Q: What does RPBE ΔSCF on r2SCAN+rVV10 geometries give for a surface Ru atom (bonded to 9 Ru, and to O and C of the adsorbate; 1.2 Å below the adsorbate-free surface's top heavy atom; one of 2 alike) beside reacted W(CO)6 (split into C5O5W (on Ru) and CO (on Ru)) on O(2×2)/Ru(0001) surface with hcp-site O at 1/4 ML coverage (surface coverage 0.99 nm⁻²) (remark: its lab check passed, but had no case like this; other products may be lower)?
A: The Ru 3d5/2 core-level binding energy relative to EF (calibrated against one experimental peak) is 279.84 eV and the Ru 3d5/2 relative binding energy (substrate line set to zero) is -0.15 eV.